formula & case & theory & remark & vacuum level of the positively polarized surface relative to the negatively polarized surface [eV] \\
\hline
Pca2_1 ZrO2 (011) slab in vacuum (10 cation layers) & polar axis c, bare & r2SCAN+rVV10 & not checked against measurements; it may have no barrier to the lower form; only metastable & -1.93 \\